rhombohedral Sn3WS4Se4 in No. 160, V_S[0] (next to 3 Sn), simulation box of 48 atoms
functional: PBEsol
DOS within ~0.4 eV of EF: 0.288 states/eV per atom

trigonal NiCu2V18P3 in No. 143
functional: r2SCAN+rVV10
remark: doubtful: it includes the strain energy of another functional's geometry
E_form: -0.36 eV/atom

monoclinic GaNi3Mn in No. 15
functional: PBEsol
DOS within ~0.2 eV of EF: 0.756 states/eV per atom
degree of spin polarisation around EF: 2.00 %
Voigt–Reuss–Hill shear modulus: 74.83 GPa
Young's modulus (Voigt–Reuss–Hill average): 198.3 GPa
max. atomic spin moment ms: 2.946 μ_B
ν_VRH: 0.325

tetragonal SnAl2Te in No. 122
functional: HSE06
V/N: 30.2 Å³ per atom

Na3Sr2CaSb2Bi in Amm2, (010) surface, 7.0 Å film
functional: HISS
remark: doubtful: it includes the strain energy of another functional's geometry
specific surface energy: 0.67 J/m2

orthorhombic LaMgNO(100) slab in No. 29, d_slab = 14.2 Å
functional: PBEsol
electron affinity: 1.99 eV

tetragonal PdPt14W in No. 123, V_Pt[0] (site 4 of 5), simulation box of 32 atoms
functional: LDA (VWN)
DOS within ~0.4 eV of EF: 1.177 states/eV per atom

monoclinic ZnHg2Cd2S5(010) slab in No. 8, d_slab = 4.1 Å
functional: optB88-vdW
remark: doubtful: it includes the strain energy of another functional's geometry
specific surface energy: 0.41 J/m2

monoclinic ZnCd5O6(010) slab in No. 12, d_slab = 9.8 Å
functional: r2SCAN+D3(BJ)-ATM
E_vac − EF: 4.78 eV

monoclinic Al2Sc4YN7 in No. 12, Sc_Al[0], simulation box of 42 atoms
functional: HSE06
theoretical largest energy gap near the Fermi level: 1.388 eV
theoretical HOMO-LUMO gap: 1.388 eV

monoclinic LuYSrF8 in No. 5
functional: HSE06
V/N: 13.2 Å³ per atom

monoclinic VNiO4(110) slab in No. 15, d_slab = 9.0 Å
functional: PBEsol
remark: doubtful
electron affinity: 7.29 eV